Calculations on cleavage through a sheet of Si on Fe sites in the (100) plane of Fe (space group Im-3m) (3.22 Si per nm² or 1 per 4 primitive cells of the plane, neutral cell, cut between atomic planes 1.39 Å apart) with RPBE on rescaled PBEsol geometries (remark: the same calculation in PBEsol missed its lab check) yield an E_seg per Si atom (bulk → relaxed cleavage surface, negative values weaken cohesion) of -0.41 eV and a change in relaxed work of separation ΔW_sep/W_sep,0 relative to the pure crystal of -4.5 %.